orthorhombic ZnRh2CaSr [Imm2]
functional: DFT (r2SCAN)
bulk elastic modulus: 74 GPa

rhombohedral lead phosphate
functional: r2SCAN+rVV10
bulk elastic modulus: 83 GPa
observed: bulk modulus = 43.93 GPa (trigonal high-pressure phase, 298 K, fit to data at 1.8-6 GPa, extrapolated to zero pressure, compression)

cubic FeLa3Sb [Pm-3m]
functional: r2SCAN+rVV10
Fermi-level density of states g(E_F) in the presence of SOC: 0.71 per eV per atom

trigonal PdBaSeO6 [P312]
functional: DFT (r2SCAN)
electron effective mass m*: 2.00 m0

Ba8Pt4Sc3O18 [Pm-3m]
functional: hybrid DFT (HSE06)
calculated band gap in one spin channel: 1.72 eV

Nb3W5 [Im-3m]
functional: DFT (r2SCAN)
spectral reflectance R(λ) at 450 nm: 53 %
spectral reflectance R(λ) at 550 nm: 54 %
spectral reflectance R(λ) at 633 nm: 60 %
spectral reflectance R(λ) at 650 nm: 61 %

monoclinic ordered ScHf0.5Zr1.5N3 [C2/m]
functional: hybrid DFT (HSE06)
calculated energy gap: 0.0 eV

monoclinic Ru2La2Ca3 [C2/m]
functional: DFT (r2SCAN)
C46: -1.9 GPa

Y2In3Ge3 [Pmmm]
functional: DFT (r2SCAN)
width of the hyperbolic region: 0.00 eV
average imaginary part of the interband relative permittivity (800–2500 nm): 46

orthorhombic Mn6O11F [Amm2]
functional: r2SCAN+U
bulk elastic modulus: 222 GPa

Ba2Pd4In3Ga [P-4m2]
functional: DFT (r2SCAN)
average Bader volume of Ba: 26.5 Å³
average Bader volume of Pd: 25.0 Å³
average Bader volume of In: 22.4 Å³
average Bader volume of Ga: 20.1 Å³

orthorhombic NbSr5N5 [Pbcm]
functional: DFT (r2SCAN)
calculated minimum vertical gap between the valence and conduction bands: 1.52 eV

trigonal Rh2SrO6 [P-31m]
functional: DFT (r2SCAN)
Rh–O nearest-neighbor distance: 1.95 Å
Sr–O nearest-neighbor distance: 2.52 Å

tetragonal ZnAgLiF6 [P42nm]
functional: DFT (r2SCAN)
electron effective mass along c: 34 m0

hexagonal Sn3PdHf5 [P63/mcm]
functional: DFT (r2SCAN)
calculated energy gap: 0.0 eV

cubic Zn3NiSc [Pm-3m]
functional: DFT (r2SCAN)
plasma frequency: 3.03 eV
root-mean-square Fermi velocity: 3.26 ×10⁵ m/s
λ × ρ_0: 19.1 ×10⁻¹⁶ Ω m²

monoclinic Ta2FeSr3O9 [C2/m]
functional: r2SCAN+U
ρ_calc: 6.98 g/cc

monoclinic CoO2 (cobalt dioxide) [C2/m]
functional: r2SCAN+U+rVV10
3d-projected electron count per Co site in the occupied bands: 6.9
mean energy of the filled cobalt 3d states measured from the valence band edge: -3.58 eV
2p-projected electron count per O site in the occupied bands: 4.8
mean energy of the filled oxygen 2p states measured from the valence band edge: -3.06 eV

triclinic Bi10Ca2O17 [P1]
functional: r2SCAN+rVV10
6s-projected electron count per Bi site in the occupied bands: 1.6
mean energy of the filled bismuth 6s states measured from the valence band edge: -8.19 eV
6p-projected electron count per Bi site in the occupied bands: 1.5
mean energy of the filled bismuth 6p states measured from the valence band edge: -3.22 eV
2p-projected electron count per O site in the occupied bands: 5.0
mean energy of the filled oxygen 2p states measured from the valence band edge: -2.18 eV

rhombohedral SnAu3Ca4 [R-3m], recoil-free γ-ray resonance absorption by tin-119
functional: DFT (r2SCAN)
Sn Mössbauer isomer shift with respect to CaSnO3 or SnO2: 2.07 mm/s
Mössbauer quadrupole splitting of tin: -0.06 mm/s
zz component of the Sn electric-field-gradient tensor in its principal axis system: 0.74 ×10²¹ V/m²
electric field gradient asymmetry η at the tin nucleus: 0.00

monoclinic La2N2S [C2/c]
functional: DFT (r2SCAN)
b-axis hole mass m_h,b: 0.31 m0
hole effective mass at 35 degrees from the crystallographic c direction: 1.5 m0
m* of holes at 35° from the normal to (100): 7.3 m0

SrAgGa2Si [Imm2]
functional: DFT (r2SCAN)
3p-projected electron count per Si site in the occupied bands: 3.2
band center ε_3p − E_F of occupied Si states: -3.19 eV

rhombohedral ordered Hg0.5Cd0.5Se0.5S0.5 [R3m]
functional: r2SCAN+rVV10
electron effective mass m*: 0.04 m0

rhombohedral Ir3Zr4 [R-3m]
functional: DFT (r2SCAN)
worst-axis ρ_0λ: 14.9 ×10⁻¹⁶ Ω m²